DFT results

Crystal & Space group & System & Functional & Remark & Result \\
\hline
a Si vacancy near the interface of SiO2 on the polar faces of 4H-SiC (model 4) & - & 1.3 Å into the 4H-SiC from interface 2, the C face, (000-1), of 4H-SiC against SiO2, at a site bonded to 4 C & HSE06 & one site in one model; the defect moves or rebonds away from this site; includes a wider rearrangement of the stack; not converged with the cell's size; this method missed its lab check; includes rebonding & ΔQ (+1/-1) 9.5 amu^½ Å \\
H interstitial close to the Ge(110)/GeO$_2$ interface & - & 4.8 Å deep in the amorphous GeO$_2$ measured from interface #2, number of O bonds 1 for charge +1 e and 1 for charge -1 e & HSE06 & one site in one model; one charge is only metastable; the H stays a proton, with its electrons on the stack's own atoms; its depth differs with its charge; this method missed its lab check; includes rebonding & ΔQ (+1/0) 11.4 amu^½ Å \\
H interstitial close to the Si(001)/Al$_2$O$_3$ interface & - & 0.8 Å into the Si from interface 1, the upper (001) face of Si against Al2O3, bonded to 1 O at charge +1, bonded to 1 Si at charge -1 & HSE06 & one site in one model; one charge is only metastable; its rebonding leaves an atom further out short of a bond; its depth differs with its charge; this method missed its lab check; includes rebonding & ΔQ (+1/-1) 10.0 amu^½ Å \\
beta-silicon nitride & - & carbon-aluminum pair (C$_\text{Si}$–Al$_\text{Si}$), total magnetic moment 2 μB for q = +1 and 1 μB for q = 0 & r²SCAN & the same atoms are lower as another defect; one charge would lose its carrier to a band & ΔQ (+1/0) 1.31 amu^½ Å; max. atomic displacement, +1/0 0.24 Å \\
monoclinic gallium(III) oxide & - & vacancy-carbon pair (V$_\text{O}$–C$_\text{O}$), O sites: CN = 4 to Ga, d$_{avg}$ = 2.01 Å, and CN = 3 to Ga, d$_{avg}$ = 1.87 Å, M = 0 μB (q = +2), 1 μB (q = +1), metastable at q = +1 & HSE06 & one charge is never the lowest (negative U) & ΔQ (+2/+1) 9.45 amu^½ Å; max. atomic displacement, +2/+1 1.07 Å \\
α-aluminum oxide & - & molybdenum replacing aluminum (Mo$_\text{Al}$), total magnetic moment 3 μB for q = 0 and 2 μB for q = -1 & DD-r²SCAN & - & ΔQ (0/-1) 1.26 amu^½ Å; max. atomic displacement, 0/-1 0.10 Å \\
monoclinic zirconium dioxide & - & vanadium replacing zirconium, total magnetic moment 2 μB for q = -1 and 3 μB for q = -2 & HISS & - & ΔQ (-1/-2) 1.99 amu^½ Å; max. atomic displacement, -1/-2 0.21 Å \\
bixbyite scandia & - & vacancy on the scandium sublattice (V$_\text{Sc}$), 6-fold O-coordinated Sc site, mean distance 2.12 Å, total magnetic moment 1 μB for q = +2 and 0 μB for q = +1 & DD-r²SCAN & the same atoms are lower as another defect; the spin is unsure; may be a broken-symmetry spin state & ΔQ (+2/+1) 2.08 amu^½ Å; max. atomic displacement, +2/+1 0.18 Å \\
sinoite (disilicon dinitride oxide) & - & manganese replacing silicon (Mn$_\text{Si}$), total magnetic moment 2 μB for q = +1 and 3 μB for q = 0 & HISS & - & ΔQ (+1/0) 1.71 amu^½ Å; max. atomic displacement, +1/0 0.27 Å \\
HZO (HfZrO$_4$) & Pc, no. 7 & vacancy-lanthanum pair (V$_\text{O}$–La$_\text{Zr}$), O site, CN = 1 Hf + 2 Zr, ⟨d⟩ = 2.11 Å, M = 0 μB (q = +1) and 1 μB (q = 0) & DD-r²SCAN & - & ΔQ (+1/0) 2.94 amu^½ Å; max. atomic displacement, +1/0 0.29 Å \\
A-type lanthana & - & carbon replacing lanthanum (C$_\text{La}$), total magnetic moment 1 μB for q = -4 and 0 μB for q = -5 & HISS & the same atoms are lower as another defect; an unsure charge correction & ΔQ (-4/-5) 4.86 amu^½ Å; max. atomic displacement, -4/-5 0.51 Å \\
cubic Y2O3 & Ia-3 & Ge on Y's site, on the Y site with 6 O neighbours at a mean 2.28 Å, net spin 0 μB at charge -1 and 1 μB at charge -2, in a metastable form at charge -1 & DD-r²SCAN & - & ΔQ (-1/-2) 6.10 amu^½ Å; max. atomic displacement, -1/-2 0.65 Å \\
monoclinic IGZO (InGaZnO$_4$) & P2/m, no. 10 & fluorine-tungsten pair (F$_\text{i}$–W$_\text{In}$), ordered cation arrangement, at the In site with 6 O nearest neighbours, mean distance 2.19 Å, net magnetization 0 μB in charge state +2 and 1 μB in charge state +1, metastable structure in charge state +1 & DD-r²SCAN & - & ΔQ (+2/+1) 3.08 amu^½ Å; max. atomic displacement, +2/+1 0.17 Å \\
monoclinic HfO2 & P21/c & Si on Hf's site next to W on Hf's site, net spin 2 μB at charge -2 and 1 μB at charge -3, in a metastable form at charge -2 & DD-r²SCAN & the pair isn't bound at some charges & ΔQ (-2/-3) 1.77 amu^½ Å; max. atomic displacement, -2/-3 0.17 Å \\
CuAu-I ordered InGaAs$_2$ & - & arsenic-on-gallium antisite (As$_\text{Ga}$), total magnetic moment 1 μB for q = +1 and 0 μB for q = 0 & r²SCAN & one charge would lose its carrier to a band & ΔQ (+1/0) 2.06 amu^½ Å; max. atomic displacement, +1/0 0.09 Å \\
cubic carbon (C) & Fd$\bar{3}$m, no. 227 & hydrogen-arsenic pair (H$_\text{i}$–As$_\text{C}$), μ$_{tot}$(q = +1) = 1 μB, μ$_{tot}$(q = 0) = 0 μB, q = +1 in a metastable atomic configuration & r²SCAN & the pair isn't bound at some charges & ΔQ (+1/0) 0.95 amu^½ Å; max. atomic displacement, +1/0 0.10 Å \\
zinc-blende gallium(III) phosphide & - & interstitial hydrogen (H$_\text{i}$), μ$_{tot}$(q = 0) = 1 μB, μ$_{tot}$(q = -1) = 0 μB, q = -1 in a metastable atomic configuration & HISS & one charge is never the lowest (negative U) & ΔQ (0/-1) 2.51 amu^½ Å; max. atomic displacement, 0/-1 0.25 Å \\
wurtzite beryllia & - & vacancy on the oxygen sublattice (V$_\text{O}$), total magnetic moment 0 μB for q = +2 and 1 μB for q = +1 & HISS & - & ΔQ (+2/+1) 1.81 amu^½ Å; max. atomic displacement, +2/+1 0.37 Å \\
4H-SiC & P63mc & Al on Si's site next to Si on C's site, on the quasi-cubic site of C and the quasi-cubic site of Si, net spin 1 μB at charge 0 and 0 μB at charge -1 & HSE06 & the pair isn't bound at some charges & ΔQ (0/-1) 1.02 amu^½ Å; max. atomic displacement, 0/-1 0.14 Å \\
α-quartz GeO2 & P3121 & B on Ge's site, net spin 2 μB at charge +1 and 1 μB at charge 0, in a metastable form at charge 0 & HISS & the same atoms are lower as another defect & ΔQ (+1/0) 4.72 amu^½ Å; max. atomic displacement, +1/0 0.51 Å \\
near-interfacial O_i defect in an a-Al$_2$O$_3$/a-InGa$_3$Zn$_2$O$_8$ stack & - & 0.2 Å inside a-InGa$_3$Zn$_2$O$_8$ from interface 1, coordinated by 1 O (q = +2) or by 2 Ga and 2 Zn (q = -2) & HSE06 & one site in one model; includes a wider rearrangement of the stack; the defect moves or rebonds away from this site; this method missed its lab check; includes rebonding & ΔQ (+1/0) 21.4 amu^½ Å \\
N on O's site near the interface of amorphous HfO2 on amorphous InGa3Zn2O8 & - & 0.6 Å into the amorphous InGa3Zn2O8 from interface 1, at a site bonded to 1 Ga + 1 Hf + 1 Zn & HSE06 & one site in one model; the glass itself may hold the carrier; includes a wider rearrangement of the stack; not converged with the cell's size; this method missed its lab check; includes rebonding & ΔQ (+1/-1) 25.6 amu^½ Å \\
V_Ga near the SiO$_2$/GaN(1$\bar{1}$00) interface & - & 3.4-Å depth into GaN relative to interface 2, bonded to 4 N atoms & HSE06 & one site in one model; the defect moves or rebonds away from this site; this method missed its lab check; includes rebonding & ΔQ (+2/0) 14.4 amu^½ Å \\
wurtzite AlN & P63mc & interstitial Al, net spin 1 μB at charge +2 and 0 μB at charge +1 & r²SCAN & one charge is never the lowest (negative U) & ΔQ (+2/+1) 3.72 amu^½ Å; max. atomic displacement, +2/+1 0.47 Å \\